First-principles data

A15 V$_{3}$Ge (space group Pm$\bar{3}$n, #223) (shear strain of +1.8% between the [110] and [001] directions) was studied in HISS, where its calculated bandgap energy equals 0.00 eV. Experiment gives unstrained V3Ge (A15, Pm-3n) a band gap of 0 eV (a metal, no gap). HfZr$_{2}$TiTe$_{8}$ (space group P2/m, #10) was studied in optB88-vdW, where its calculated bandgap energy equals 0.00 eV. Pb$_{3}$SnS$_{2}$Se$_{2}$ (space group Pmm2, #25) (+1.5% strain along [100], no Poisson relaxation) was studied in SOGGA, where its calculated bandgap energy equals 0.00 eV. Within HSE06+D3(BJ), BiSb3Se3 (space group R-3m) (on the lattice of BiSb3Te3) is found to have a calculated bandgap energy of 0.00 eV. MAX-phase V$_{2}$GaC (ε_[1$\bar{1}$00] = -1%, uniaxial) was studied in r2SCAN+rVV10, where its calculated bandgap energy equals 0.00 eV. SrYAgSe3 (space group Cmcm) (+1% biaxial strain in the (100) plane) was studied in DFT (LDA), where its calculated bandgap energy equals 1.35 eV. Pb2Ge3Se5 (space group R-3m) was studied in DFT-HSE06, where its calculated bandgap energy equals 0.37 eV. Sn$_{3}$SeTe$_{2}$ (space group P$\bar{3}$m1, #164) (ε_[0001] = -0.5%, uniaxial) was studied in WC, where its calculated bandgap energy equals 0.00 eV. TiMoCo$_{6}$ (space group P$\bar{6}$m2, #187) ((0001) plane strained biaxially by -3%) was studied in DFT-r2SCAN, where its calculated bandgap energy equals 0.00 eV. Within r2SCANh, beta-beryllia (ε_[100] = -3%, uniaxial) is found to have a calculated bandgap energy of 9.16 eV. In experiments on unstrained BeO (P63mc), the band gap is 10.4 eV. C$_{9}$H$_{5}$N (space group P$\bar{1}$, #2) (pressure: 1 GPa) was studied in DSH (remark: doubtful: the k-mesh, or the interpolation on it, may be too coarse), where its calculated bandgap energy equals 4.70 eV. RhFe$_{7}$ (space group Fm$\bar{3}$m, #225) (fixed RhNi$_{7}$ cell) was studied in DFT-PBEsol, where its calculated bandgap energy equals 0.00 eV. Within PBEsol+DMFT, TiMo$_{4}$Al (space group C2/m, #12) is found to have a calculated bandgap energy of 0.00 eV. Within DFT-HSE06, Ti$_{2}$WAl$_{2}$ (space group C2/m, #12) ((001) plane strained biaxially by +2.4%) is found to have a calculated bandgap energy of 0.00 eV. Within MVS, HgB$_{2}$C$_{8}$N$_{8}$ (space group P$\bar{3}$m1, #164) is found to have a calculated bandgap energy of 5.54 eV. MnRh2In (space group P4/mmm) (-1% biaxial strain in the (001) plane) was studied in LAK, where its calculated bandgap energy equals 0.00 eV. Within DFT-r2SCAN, MgBe$_{3}$Ge$_{4}$P$_{8}$ (space group C2, #5) ((001) plane strained biaxially by -0.75%) is found to have a calculated bandgap energy of 1.23 eV. Ti3AlC2 (space group P63/mmc) (-1% biaxial strain in the (11-20) plane) was studied in DFT-HSE06, where its calculated bandgap energy equals 0.00 eV. In experiments on unstrained Ti3AlC2 (MAX phase, P63/mmc), the band gap is 0 eV (a metal, no gap). Within DFT-HSE06, MnFeRhGe (space group F-43m) (-1.6% biaxial strain in the (111) plane) is found to have a calculated bandgap energy of 0.00 eV. Ca2Ta3O8 (space group C2/m) was studied in DFT-r2SCAN, where its calculated bandgap energy equals 0.00 eV. Within DFT-HSE06, CrTi$_{2}$Te$_{4}$ (space group C2/m, #12) (moments aligned in the same direction) is found to have a calculated bandgap energy of 0.00 eV. Within DFT-HSE06, TiCu$_{3}$ (space group Fm$\bar{3}$m, #225) is found to have a calculated bandgap energy of 0.00 eV. NpSn$_{3}$ (space group P4/mmm, #123) ((100) plane strained biaxially by +0.5%) was studied in HISS, where its calculated bandgap energy equals 0.00 eV. When unstrained NpSn3 (Pm-3m) is measured, the band gap is 0 eV (a metal, no gap). Within optB88-vdW, CrMn$_{3}$Te$_{8}$ (space group R$\bar{3}$m, #166) is found to have a calculated bandgap energy of 0.00 eV.